{"formula": "Ag2CuGeTe4", "sg": "I-4, #82", "xc": "r2SCAN+rVV10", "permittivity at 633 nm (ε1)": 3.8, "permittivity at 633 nm (ε2)": 5.3}
{"formula": "fluorite-type holmium dihydride", "xc": "DFT (r2SCAN)", "permittivity at 633 nm (ε1)": 2.3, "permittivity at 633 nm (ε2)": 0.33}
{"formula": "Mo2Rh6Pt", "sg": "Fmmm, #69", "xc": "DFT (r2SCAN)", "permittivity at 633 nm (ε1)": -18, "permittivity at 633 nm (ε2)": 47}
{"formula": "In2TaF8", "sg": "P-1, #2", "xc": "r2SCAN+rVV10", "permittivity at 633 nm (ε1)": 2.3, "permittivity at 633 nm (ε2)": 0.43}
{"formula": "TiNi15Sn4", "sg": "P4/mmm, #123", "xc": "DFT (r2SCAN)", "permittivity at 633 nm (ε1)": -12, "permittivity at 633 nm (ε2)": 23}
{"formula": "CaMgIr2Ga2", "sg": "P-3m1, #164", "xc": "DFT (r2SCAN)", "permittivity at 633 nm (ε1)": -8.0, "permittivity at 633 nm (ε2)": 17}
{"formula": "Y2In3Si", "sg": "Pmm2, #25", "xc": "DFT (r2SCAN)", "permittivity at 633 nm (ε1)": -1.7, "permittivity at 633 nm (ε2)": 25}
{"formula": "ScCuBi2", "sg": "P4/nmm, #129", "xc": "DFT (r2SCAN)", "permittivity at 633 nm (ε1)": -5.3, "permittivity at 633 nm (ε2)": 26}
{"formula": "YFe2Si2", "sg": "I4/mmm, #139", "xc": "DFT (r2SCAN)", "permittivity at 633 nm (ε1)": 1.3, "permittivity at 633 nm (ε2)": 16}
{"formula": "U2PS", "sg": "R-3m, #166", "xc": "DFT (r2SCAN)", "permittivity at 633 nm (ε1)": 0.49, "permittivity at 633 nm (ε2)": 8.2}
{"formula": "HfZrCo2", "sg": "Fm-3m, #225", "xc": "DFT (r2SCAN)", "permittivity at 633 nm (ε1)": 9.0, "permittivity at 633 nm (ε2)": 15}
{"formula": "Pd2AsO6", "sg": "P42/mnm, #136", "xc": "DFT (r2SCAN)", "permittivity at 633 nm (ε1)": 3.7, "permittivity at 633 nm (ε2)": 4.1}
{"formula": "ZrTiCu2Sn4", "sg": "P4mm, #99", "xc": "DFT (r2SCAN)", "permittivity at 633 nm (ε1)": 3.8, "permittivity at 633 nm (ε2)": 29}
{"formula": "Rb2PuTa2O7", "sg": "I4/mmm, #139", "xc": "r2SCAN+U", "permittivity at 633 nm (ε1)": 3.0, "permittivity at 633 nm (ε2)": 0.42}
{"formula": "RhZnGa2", "sg": "Cmcm, #63", "xc": "DFT (r2SCAN)", "permittivity at 633 nm (ε1)": -2.0, "permittivity at 633 nm (ε2)": 16}
{"formula": "Mg5RhIr2", "sg": "Pbam", "xc": "DFT (r2SCAN)", "permittivity at 633 nm (ε1)": -7.3, "permittivity at 633 nm (ε2)": 19}